crystal	case	functional	remark	result
Si(100) 2×1 with both atoms of every dimer bearing one H	etch step (*Si)2(*SiH)SiH + Cl2(g) → (*Si)2SiHCl + *SiHCl (Cl2 breaking the Si-Si dimer bond), 1.18 nm² cell	r2SCAN+rVV10	this method missed its lab check on barriers; a lower path may exist	activation barrier (from the adsorbed state) 0.29 eV; transition-state energy (relative to the separated reactants) 0.09 eV; reverse barrier 3.58 eV; overall barrier (largest rise from any state to a later one) 0.29 eV
otherwise H-saturated Si(001)(2×1)	reaction SiH2Cl2(g) → SiH2Cl* + Cl* (dissociative adsorption; SiH2Cl goes to the C atom and Cl to the Si atom) at the two atoms of one dimer (bare Si and bare C), 2.36 nm² cell	RPBE//r2SCAN+rVV10	r2SCAN+rVV10 missed its lab check on barriers	activation barrier (from the adsorbed state) -0.05 eV; transition-state energy (relative to the separated reactants) 0.29 eV; reverse barrier 1.65 eV; overall barrier (largest rise from any state to a later one) 0.34 eV
hydroxylated (-111) surface of monoclinic HfO₂, bearing 2.3 terminal and 2.3 bridging OH groups per square nanometre	reaction O-H* + GaEt3 → O-GaEt2* + C2H6 (first ligand exchange), 1.31 nm² cell	rev-vdW-DF2//r2SCAN+rVV10	r2SCAN+rVV10 missed its lab check on barriers; a higher saddle may lie on the way; other bonds change too	activation barrier (from the adsorbed state) 0.69 eV; transition-state energy (relative to the separated reactants) -0.55 eV; reverse barrier (from the adsorbed products) 0.95 eV
bare Ru(0001)	reaction benzotriazole → C6H4N3* + H* (by N-H scission), 1.01 nm² cell	r2SCAN+rVV10	this method missed its lab check on barriers	activation barrier (from the adsorbed state) 0.69 eV; transition-state energy (relative to the separated reactants) -2.46 eV
Cu2O(100) with 5.6 bridging OH per nm² (a model of copper's native oxide)	reaction HfCpCl3 → Hf(C5H5)Cl2* + Cl* (with one of the surface's OH pulled off it and onto the Hf, so that the unit has no bond to the surface; HfCpCl3 = trichloro(cyclopentadienyl)hafnium), 1.43 nm² cell	optB88-vdW//r2SCAN+rVV10	r2SCAN+rVV10 missed its lab check on barriers; an approximate top, which may be no true saddle; includes a rearrangement of the surface	activation barrier (from the adsorbed state) 0.08 eV
β-Si3N4(0001) with 6.0 NH2 and 6.0 NH per nm²	etch step (*N)2(*NH)Sn(NH2) + HF(g) + H2O(g) → (*N)2(*NH)SnF + H2O(g) + NH3(g) (HF replacing NH2, with H2O as the proton's relay; Sn in place of the reacting Si atom), 1.50 nm² cell	RPBE//r2SCAN+rVV10	r2SCAN+rVV10 missed its lab check on barriers	activation barrier (from an intermediate) 0.33 eV; transition-state energy (relative to the separated reactants) -0.37 eV; reverse barrier (from an intermediate) 0.48 eV; overall barrier (largest rise from any state to a later one, desorption included) 0.45 eV
low-cristobalite SiO₂(101) with 4.9 single silanol groups per square nanometre	reaction O-Zr(NMe2)3* → O-ZrH(NMe2)2* + MeN=CH2 (β-hydride elimination; following O-H* + Zr(NMe2)4 → O-Zr(NMe2)3* + HNMe2; the grafted Zr is bonded to one O and one OH of the surface), 1.63 nm² cell	RPBE//r2SCAN+rVV10	not checked against measurements	activation barrier 1.74 eV; reverse barrier (from the adsorbed products) 0.35 eV; overall barrier (largest rise from any state to a later one, desorption included) 1.74 eV
bare α-Al2O3(0001)	etch step CH2F2(g) → CH2F (on 1 O) + F (on 1 Al) (CH2F2 breaking its C-F bond), 1.37 nm² cell	rev-vdW-DF2//r2SCAN+rVV10	not checked against measurements	activation barrier (from the adsorbed state) 0.70 eV; transition-state energy (relative to the separated reactants) -0.10 eV; reverse barrier 1.82 eV